First-principles data

With r2SCAN+rVV10, we obtain for Zn₂PCl [I4̄2d] a ΔH_f of -0.67 eV/atom.
Calculations on Pb₂HgBr₆ [P1̄] with rev-vdW-DF2 yield a net magnetic moment μ of 0.00 μB/atom.
With DFT-HSE06, we obtain for Cs₂K₂TiO₄ [I4̄2m] a calculated band gap of 4.27 eV.
With r2SCAN+rVV10, we obtain for Ca2InS2Br3 [C2/m] a conduction-band density of states effective mass of 0.69 m_0, a smallest principal value of the conduction-band effective mass tensor of 0.21 m_0, a largest principal value of the conduction-band effective mass tensor of 9.43 m_0, a vertical energy gap from the conduction band edge to the next band up of 0.65 eV, a m*_DOS,h of 1.76 m_0 and a minimum eigenvalue of the hole effective-mass tensor of 0.55 m_0.
With HSE06 with spin-orbit coupling, we obtain for Rb2NiCl6 [I4/mmm] a HSE06+SOC band gap of 0.98 eV and an E_inv (HSE06, negative for inverted bands) of 1.08 eV.
With r2SCAN+rVV10, we obtain for Li₆O(PO₄)Cl [F4̄3m] a net magnetic moment μ of 0.00 μB/atom.
Calculations on Rb₂HfS₃ [Cmcm] with r2SCAN+rVV10 yield a calculated band gap of 2.24 eV.
Calculations on RbPt₂B₂ [I4/mmm] with DFT-r2SCAN yield an average volume per atom of 19.8 Å^3/atom.
With r2SCANh, we obtain for Zn4P2Se [R-3m] an average volume per atom of 20.4 Å^3/atom.
With r2SCAN+rVV10, we obtain for ZnPO3I [P21] an average volume per atom of 20.1 Å^3/atom.
Calculations on RbYSnF₆ [P2₁/m] with TASK yield a calculated band gap of 6.23 eV.
With DFT-PBEsol, we obtain for Ni3PbBiS2 [R-3m] an electrical resistivity at 300 K of 17.2 uOhm cm.
With DFT-r2SCAN, we obtain for NbTc2Ge [P63/mmc] a net magnetic moment μ of 0.00 μB/atom.
Calculations on Cs2KAl3F12 [R-3m] with DFT-r2SCAN yield a calculated minimum vertical gap between the valence and conduction bands of 8.13 eV.
Calculations on CsCd₄As₃ [P4̄3m] with DFT-r2SCAN yield a calculated band gap of 0.00 eV.
Calculations on GeAs [I4mm] with DFT-r2SCAN yield a net magnetic moment μ of 0.00 μB/atom.